Calculated properties

Compound  Space group  Case  Method  I–Ga distance to the 4 nearest Ga neighbors [angstrom]  k_stretch(I–Ga) for the 4 nearest Ga atoms [eV/Å²]
zinc-blende GaAs  F-43m  I on As's site, charge +2  r2SCAN meta-GGA  2.87  1.1